First-principles data

Calculations on TiCrGe (P$\bar{6}$2m, hexagonal) with GGA-PBEsol yield a magnetic moment of 0.4 μ_B/atom. With r2SCAN meta-GGA, we obtain for Be12Sb4O21 (P31m) a magnetic moment of 0.0 μ_B/atom. With r²SCAN+U, we obtain for FeInHf$_{2}$O$_{6}$ (P2$_{1}$/c, monoclinic) (remark: the magnetic order is undecided) a magnetic moment of 0.4 μ_B/atom. Calculations on Sc3N (P6322) with r2SCAN meta-GGA yield a magnetic moment of 0.5 μ_B/atom. Calculations on LiFeSe$_{2}$ (P4$_{2}$/mcm, tetragonal) with r²SCAN+rVV10 yield a magnetic moment of 0.0 μ_B/atom. With r²SCAN+U+rVV10, we obtain for LiCoRh2F12 (R-3) (remark: the magnetic order is undecided) a magnetic moment of 0.4 μ_B/atom. With r²SCAN+U, we obtain for CuCdO$_{2}$ (P2/c, monoclinic) (remark: the magnetic order is undecided) a magnetic moment of 0.1 μ_B/atom. Calculations on ZrNb$_{2}$O$_{5}$ (R$\bar{3}$, rhombohedral) with r2SCAN meta-GGA (remark: the magnetic order is undecided) yield a magnetic moment of 0.0 μ_B/atom. With r2SCAN meta-GGA, we obtain for Ba$_{2}$Sb$_{2}$Te$_{5}$ (Pnma, orthorhombic) a magnetic moment of 0.0 μ_B/atom. Calculations on IrSb$_{2}$O$_{5}$ (Pc, monoclinic) with r²SCAN+rVV10 yield a magnetic moment of 0.0 μ_B/atom. Calculations on CsCl-type lanthanum nitride with r2SCAN meta-GGA yield a magnetic moment of 0.0 μ_B/atom. Calculations on MgW$_{2}$MoN$_{6}$ (R3m, rhombohedral) with GGA-PBEsol yield a magnetic moment of 0.0 μ_B/atom.